Within optB88-vdW//rev-vdW-DF2, the reaction of adsorbed H2O with adsorbed Cl to give adsorbed HCl and adsorbed OH on Rh(211) pre-covered with 5.6 Cl atoms per nm² (periodic surface cell of 1.07 square nanometres) (remark: the same calculation in rev-vdW-DF2 missed its lab check on clean surfaces' barriers) is found to have an activation barrier from the separately adsorbed reactants of 1.45 eV, a reverse activation barrier from the separately adsorbed products of 0.54 eV and an energy of the transition state less that on the clean surface, both relative to the gas of 1.13 eV.